r2SCAN run on Mg8ZnIn2 (#71) finished: field gradient Vzz (Zn) = -2.13 ×10²¹ V/m², field gradient's asymmetry (Zn) = 0.53, quadrupole coupling size (Zn) = 6.30 MHz, highest NQR line (Zn) = 1.80 MHz, field gradient Vzz (In) = -2.33 ×10²¹ V/m², field gradient's asymmetry (In) = 0.59
r2SCAN run on Sc2PdCu (#225) finished: states at the Fermi level = 0.68 per eV per atom
r²SCAN+rVV10 run on Cs2PoBr4Cl2 (#139) finished: band centre from the valence band top (filled shells, Cl 3p) = -1.72 eV
r2SCAN run on CaLaRu2Ge2 (#99) finished: elastic constant (C11) = 172 GPa, elastic constant (C12) = 62.6 GPa, elastic constant (C13) = 41.4 GPa, elastic constant (C33) = 87.6 GPa, elastic constant (C44) = 29.5 GPa, elastic constant (C66) = 80.5 GPa
r²SCAN+rVV10 run on BaSbSe2F (P-1) finished: mean Bader basin volume (Ba) = 24.5 Å³, mean Bader basin volume (Sb) = 27.8 Å³, mean Bader basin volume (Se) = 34.3 Å³, mean Bader basin volume (F) = 14.4 Å³
r²SCAN shifted to the HSE06 gap run on Li2SiSe3 (#36) finished: refractive index at 589 nm (along a) = 2.31, refractive index at 589 nm (along b) = 2.26, refractive index at 589 nm (along c) = 2.36
r2SCAN run on LaIr4Si2 (P42/mnm) finished: volume = 16.3 Å³ per atom
r2SCAN run on CaZnGaAl2 (#107) finished: mean Bader basin volume (Ca) = 14.3 Å³, mean Bader basin volume (Zn) = 25.1 Å³, mean Bader basin volume (Ga) = 29.0 Å³, mean Bader basin volume (Al) = 13.7 Å³